Formula & System & Functional & Remark & Gibbs energy barrier at 25 °C (largest rise from the reactants or any minimum reached first) [kJ/mol] & Log10 of the Eyring rate per bond in s⁻¹ (25 °C, 1 mol/L of etchant) \\
\hline
aqueous Si(OH)$_3$-OPO(OH)$_2$ + HF$_2$⁻ reaction (Si–O cleavage, cluster model of phosphosilicate glass) & 3 further explicit waters, etchant at 1 mol/L, associative path & r2SCAN-D4/SMD//B3LYP-D4 & this method missed its lab check & 33.3 & 7.0 \\